{"compound": "orthorhombic Hf0.5Zr0.5O2(100) on amorphous SiO2", "system": "O vacancy with added 2 F (charge 0; at the interface; nearest its centre are F at 1.0 Å, Hf at 1.6 Å and F at 1.7 Å) in a stack", "method": "PBEsol on HSE06 geometries", "remark": "atoms' shifts narrowly missed their lab check; one small model of the interface; the alloy is an ordered stand-in", "defect-induced initial-state ΔEB(Zr 3d) for one atom at a distance of 3.0 Å from the defect center [eV]": 0.06, "mean initial-state O 1s core-electron binding energy shift (ΔCEBE) induced by the defect on 2 atoms lying 3.1 Å from its centre [eV]": -0.23, "defect-induced initial-state ΔEB(Si 2p) for one atom at a distance of 3.2 Å from the defect center [eV]": -0.06, "defect-induced initial-state ΔEB(O 1s) for one atom at a distance of 3.3 Å from the defect center [eV]": -0.09, "defect-induced O 1s XPS binding energy shift in the initial-state approximation for the one atom of the lower-valued of 2 types located 3.4 Å from the center of the defect [eV]": -0.37, "defect-induced O 1s BE shift without final-state effects (one atom 3.4 Å from the defect center, higher signed value of the 2 site types there) [eV]": -0.18}